{"compound": "Al2O3/In0.5Ga0.5As(001) stack (As-terminated substrate)", "system": "As atom (bonded to 2 Ga at 2.40 to 2.50 Å and 2 In at 2.64 to 2.72 Å; 3.2 Å from the defect's centre; 4.0 Å into the In0.5Ga0.5As from the interface) at O on As's site with added H (charge +2; 3.0 Å into the In0.5Ga0.5As from the interface) in a stack", "method": "PBEsol ΔSCF on HSE06 geometries", "remark": "atoms' shifts narrowly missed their lab check; one small model of the interface; the alloy is an ordered stand-in", "XPS binding-energy shift of As 3d from the same atom's defect-free value [eV]": 0.44, "initial-state part of the defect-induced As 3d BE shift (same atom, with vs. without the defect) [eV]": 0.48, "ΔEB^final(As 3d), screening term only, vs. the same atom without the defect [eV]": -0.04}
{"compound": "zinc-blende GaAs", "space_group": "F-43m", "system": "interstitial H, charge +1, atom: As with 1 H at 1.53 Å and 3 Ga at 2.47 Å, 1.5 Å from the defect", "method": "HSE06 ΔSCF on r2SCAN geometries", "remark": "such values missed their lab check; one k-point can split like atoms by about 0.3 eV", "As 3d core-level shift relative to the perfect crystal [eV]": 0.94}